First-principles data

A 2D sheet of ZnSnS₂ was studied in r²SCAN, where its mean in-plane Young's modulus of the sheet equals 64.54 N/m.
Sn2GeSi7 [R3m] (-3% biaxial strain in the (0001) plane) was studied in r²SCAN, where its density of states within about 0.2 eV of the Fermi level equals 0.107 states/eV per atom, its energy relative to the unstrained cell equals 24.21 meV/atom and its mean in-plane stress, positive in tension equals -5.681 GPa.
Within HSE06@PBE, SrPbHf₂O₆ [P4/mmm, no. 123] (keeping the SrCaHf₂O₆ lattice) is found to have a theoretical smallest direct gap of 4.864 eV.
Within GGA-PBEsol, Ag₄AsF [R3̄m, no. 166] (keeping the Na₄AsF lattice) is found to have a mean distance to the nearest neighbour of 2.657 Å and a mean distance from the Ag site to its first shell of neighbours of 3.105 Å.
BaYbMg₄Bi₄ [C2/m, no. 12] was studied in SevenNet-0 (machine-learned potential), where its formation energy equals -0.57 eV/atom.
A 2D sheet of TiSnSe₄ was studied in PET-OMAD-S (machine-learned potential), where its formation energy equals -0.67 eV/atom.
cooperite (PtS) was studied in GGA-PBEsol, where its theoretical smallest direct gap equals 0.456 eV. When it is measured, the band gap is 0.64 eV (tetragonal, B17, polycrystal, thermal gap, p-type).
CaBaTi₂O₆ [P4/mmm, no. 123] was studied in GGA-PBE, where its volume equals 12.4 Å³/atom.
Within GGA-PBEsol, RbCuTiN₂ [P4̄m2, no. 115] (uniaxial strain ε = +3% along [100]) is found to have a hole mass (harmonic mean over directions) of 1.145 m_e, an energy relative to the unstrained cell of 6.561 meV/atom and a uniaxial stress, positive in tension of 4.355 GPa.
Li₈O₃S [P4̄2m, no. 111] was studied in PBEsol0, where its theoretical smallest direct gap equals 4.463 eV.
Be₃CdS₂Te₂ [R3m, no. 160] was studied in MACE-MPA-0 (machine-learned potential) (remark: without LO-TO splitting), where its highest zone-center phonon frequency equals 516 cm-1.
Ga₂AlPAs₂ [I4̄m2, no. 119] ((001)-plane biaxial strain: +3%) was studied in GGA-PBE, where its lattice constant a equals 4.125 Å, its lattice constant c equals 16.52 Å, its density equals 4.103 g/cm³, its mean distance to the nearest neighbour equals 2.468 Å, its shortest distance from P to its first shell of neighbours equals 2.444 Å and its longest distance from P to its first shell of neighbours equals 2.444 Å.
Within DFT-LDA, a 2D sheet of ZrS₂ (isotropic in-plane strain of +0.75%) is found to have a lowest optical phonon at the zone centre (negative if imaginary) of 160.3 cm⁻¹.
Within r²SCAN, Pt₆AgIn [P4/mmm, no. 123] ((110)-plane biaxial strain: -1%) is found to have a volume of 15.9 Å³/atom.
Within GGA-PBE, ordered Sc₀.₅Al₀.₅N [P4/mmm, no. 123] (remark: doubtful) is found to have a static dielectric constant of 85.6.
Within GGA-PBEsol, tetragonal BaO2 [I4/mmm] (-1.5% uniaxial strain along [110]) is found to have a mean electron effective mass of 0.54 m_e.
Within DFT-LDA, a 2D sheet of TaS₂ is found to have a formation energy of -1.26 eV/atom.
Within r²SCAN, TiMoN2 [P-6] (+1.6% biaxial strain in the (0001) plane) is found to have a volume of 10.8 Å³/atom.
ScInO₃ [R3̄c, no. 167] was studied in GGA-PBEsol, where its theoretical band gap equals 1.89 eV.
A sheet of SnSe (on the lattice of GeSe) was studied in HSE06@PBE, where its theoretical band gap equals 1.36 eV.
Within r²SCAN, rhombohedral FeF₃ (remark: not the ground state) is found to have a largest spin moment on one atom of 4.328 μB. In the lab, FeF3 (R-3c) shows an ordered moment of 4.45 μB (rhombohedral, for Fe, neutron diffraction).
LiBSiO4 [I-4] was studied in r²SCAN, where its hole mass (harmonic mean over directions) equals 2.289 m_e.
RbPbI₂Br [P4/mmm, no. 123] (at p = 2 GPa) was studied in PBE0@PBE, where its theoretical smallest direct gap equals 2.347 eV.
La2NiZnO6 [R-3] (+1.5% uniaxial strain along [0001]) was studied in GGA-PBEsol (remark: without LO-TO splitting), where its highest zone-center phonon frequency equals 644 cm-1.